Calculated properties

Q: What does r2SCAN+rVV10 give for the band of the bend of OH bonded to Si (mixed with the Si-O stretch of OH bonded to Si; motion of the slab's own bonds; the higher in wavenumber of 2 such; one mode per cell) at the reacting site before the step O-MoCl4* + BEt3 → O-MoEtCl3* + BEt2Cl (earlier: MoCl5 binds at O-H and loses Cl as HCl) on α-cristobalite SiO2(101) with 4.9 single silanols per nm² (1.6 nm² cell) (remark: such values missed their lab check in r2SCAN+rVV10)?
A: The harmonic vibrational frequency is 987 cm-1.